LiGdSiO4 (Pnma), compare: structure; RPBE against the same structure relaxed again; E − E_ref (RPBE, ref: lower-energy structure in the trial report): 12 meV atom⁻¹